Calculated properties

Compound & Symmetry & Functional & Result \\
\hline
KPbMoF6 & P-31c & r2SCAN+U shifted to the HSE06 gap & refractive index at long wavelengths 1.60; electronic permittivity 2.57; refractive index at 589 nm 1.63; birefringence at long wavelengths 0.055; birefringence at 589 nm 0.057; Abbe number 34 \\
Mg2ZnSeS2 & Cmc21 & r2SCAN shifted to the HSE06 gap & refractive index at long wavelengths 2.12; electronic permittivity 4.48; refractive index at 589 nm 2.20; birefringence at long wavelengths 0.027; birefringence at 589 nm 0.034; Abbe number 20 \\
K2ScNpSe4 & P2/m & r2SCAN+rVV10 shifted to the HSE06 gap & refractive index at long wavelengths 2.47; electronic permittivity 6.08; refractive index at 589 nm 2.89; birefringence at long wavelengths 0.413; birefringence at 589 nm 0.836; onset of direct absorption at 1 per μm 1.29 eV \\
Na3BaSr2BiSb2 & Amm2 & r2SCAN shifted to the HSE06 gap+SOC & refractive index at long wavelengths 3.00; electronic permittivity 9.02; refractive index at 589 nm 3.88; birefringence at long wavelengths 0.028; birefringence at 589 nm 0.758; onset of direct absorption at 1 per μm 1.33 eV \\